First-principles data

- non-crystalline Fe$_{50}$Ni$_{33}$P$_{17}$: r2SCAN meta-GGA (remark: a learned potential made the glass) material density 7.614 g cm⁻³, mean coordination 12.2, mean bond length 2.530 Å, formation energy -0.135 eV atom⁻¹
- amorphous Si50B22K20P8 oxide: r²SCAN+rVV10 (remark: a learned potential made the glass) material density 2.191 g cm⁻³, elastic modulus 39.5 GPa, average cation CN 4.32, mean bond length 1.947 Å, formation energy -2.75 eV atom⁻¹
- Bi$_2$O$_3$-PbO glass (molar ratio 33.3:66.7): r²SCAN+rVV10 (remark: a learned potential made the glass) material density 8.194 g cm⁻³, elastic modulus 29.0 GPa, average cation CN 4.31, mean bond length 2.275 Å, formation energy -1.22 eV atom⁻¹
- Fe$_{59}$B$_{32}$C$_9$ glass: r2SCAN meta-GGA (remark: a learned potential made the glass) material density 6.898 g cm⁻³, mean coordination 11.3, mean bond length 2.333 Å, formation energy 0.0625 eV atom⁻¹
- amorphous P11Se62S27: r²SCAN+rVV10 (remark: a learned potential made the glass) material density 3.409 g cm⁻³, elastic modulus 11.3 GPa, mean coordination 2.11, mean bond length 2.257 Å, formation energy 0.0503 eV atom⁻¹
- amorphous Bi61Pb29Ti10 oxide: r²SCAN+rVV10 (remark: a learned potential made the glass) material density 7.887 g cm⁻³, elastic modulus 36.8 GPa, average cation CN 4.62, mean bond length 2.236 Å, formation energy -1.51 eV atom⁻¹
- amorphous Si50La40Zr10 oxide: r²SCAN+rVV10 (remark: a learned potential made the glass) material density 4.508 g cm⁻³, elastic modulus 80.1 GPa, average cation CN 5.50, mean bond length 2.148 Å, formation energy -3.40 eV atom⁻¹
- Te$_{50}$As$_{26}$Sb$_{24}$ glass: r²SCAN+rVV10 (remark: a learned potential made the glass) material density 5.668 g cm⁻³, elastic modulus 21.5 GPa, mean coordination 2.67, mean bond length 2.772 Å, formation energy 0.0522 eV atom⁻¹
- Se$_{94}$Ge$_6$ glass: r²SCAN+rVV10 (remark: a learned potential made the glass) material density 4.157 g cm⁻³, elastic modulus 11.3 GPa, mean coordination 2.12, mean bond length 2.365 Å, formation energy 0.0430 eV atom⁻¹
- Se$_{35}$Te$_{34}$Ge$_{16}$P$_{15}$ glass: r²SCAN+rVV10 (remark: a learned potential made the glass) material density 4.617 g cm⁻³, elastic modulus 17.7 GPa, mean coordination 2.52, mean bond length 2.482 Å, formation energy -0.0110 eV atom⁻¹
- amorphous Co78Zr12B10: r2SCAN meta-GGA (remark: a learned potential made the glass) material density 8.260 g cm⁻³, mean coordination 12.1, mean bond length 2.534 Å, formation energy -0.0154 eV atom⁻¹
- TeO$_2$-doped ZrO$_2$ glass (20 mol% TeO$_2$): r²SCAN+rVV10 (remark: a learned potential made the glass) material density 5.512 g cm⁻³, elastic modulus 105 GPa, average cation CN 6.12, mean bond length 2.114 Å, formation energy -3.14 eV atom⁻¹
- amorphous Zn80Al20 oxide: r²SCAN+rVV10 (remark: a learned potential made the glass) material density 4.965 g cm⁻³, elastic modulus 94.5 GPa, average cation CN 4.14, mean bond length 1.939 Å, formation energy -1.93 eV atom⁻¹
- Si$_{0.52}$La$_{0.31}$B$_{0.17}$O$_{0.88}$N$_{0.59}$ glass: r²SCAN+rVV10 (remark: a learned potential made the glass) material density 4.089 g cm⁻³, elastic modulus 98.1 GPa, average cation CN 4.78, mean bond length 2.059 Å, formation energy -2.41 eV atom⁻¹
- amorphous Si50K30P14Ge6 oxide: r²SCAN+rVV10 (remark: a learned potential made the glass) material density 2.385 g cm⁻³, elastic modulus 34.8 GPa, average cation CN 4.86, mean bond length 2.146 Å, formation energy -2.67 eV atom⁻¹
- amorphous Si45Y35B20 oxynitride with 20% N: r²SCAN+rVV10 (remark: a learned potential made the glass) material density 3.518 g cm⁻³, elastic modulus 87.0 GPa, average cation CN 4.67, mean bond length 1.956 Å, formation energy -2.82 eV atom⁻¹